First-principles data

Formula, Functional, Remark, Result
melt-quenched amorphous As12Ge8S80, r²SCAN+rVV10, a learned potential made the glass; this method failed its lab check; its conductivities tend to be low, Allen-Feldman thermal conductivity at 300 K 0.157 W/mK; thermal diffusivity α at 300 K 0.116 mm²/s
melt-quenched amorphous Ta0.74Zr0.21Si0.05O2.37, r²SCAN+rVV10, a learned potential made the glass, mass density 6.871 g/cc; Young modulus 88.532 GPa; average cation coordination number 5.691; mean bond length 1.979 angstrom; energy of formation -3.127 eV per atom
melt-quenched amorphous Zn0.42Ga0.3Sn0.14W0.14O1.57, r²SCAN+rVV10, a learned potential made the glass; this method failed its lab check; its conductivities tend to be low, κAF at 100 K 0.406 W/mK; κAF at 150 K 0.529 W/mK; κAF at 200 K 0.611 W/mK; κAF at 250 K 0.667 W/mK; κAF at 400 K 0.756 W/mK; κAF at 500 K 0.783 W/mK
melt-quenched amorphous In16P12Te72, r²SCAN with HSE06's shift, "a learned potential made the glass; this method failed a lab check: Tauc gap, between like materials", calculated E_Tauc 0.759 eV